Simulation summary

Formula	Space group	System	Functional	Volume per atom [Å³ per atom]
K3LaBr6	C2/m, monoclinic	-	r²SCAN	39.9
Ca2AsPS6	R3, rhombohedral	-	MACE-MPA-0+D3(BJ) (machine-learned potential)	23.0
ordered Mo0.75W0.25S3	P1, triclinic	-	PBEsol	24.4
AlGa2PO7	Cm, monoclinic	-	r²SCAN	10.7
NaAgGa2Te4	I-4, tetragonal	-2.25% biaxial strain in the (001) plane	HSEsol	31.1
ordered Mg0.75Hg0.25S	P-43m, cubic	-	PET-MAD-S 1.6 (machine-learned potential)	23.5
Zn6SeO5	P31m, trigonal	-	PET-MAD-S 1.6+D3(BJ) (machine-learned potential)	13.0
In3Sb2	P-3m1	-	HSE06	30.9
TiV2Ru	F-43m, cubic	at 9 GPa	AM05	13.0
RhAsSe	P213, cubic	+1.5% biaxial strain in the (111) plane	r²SCAN	18.1
CaLaSi2	Cmcm, orthorhombic	-	r²SCAN	24.9
Lu4Te3SeS3	C2, monoclinic	-	r2SCAN+SOC	26.7